First-principles data

compound; space group; functional; ΔEf [eV per atom]
Cd3F2Br4; I4/mmm, No. 139; r²SCAN; -1.45